Simulation summary

1. ordered Mg$_{1.5}$Cd$_{1.5}$Bi$_2$ (P$\bar{4}$m2): r²SCAN computed band-gap energy 0.00 eV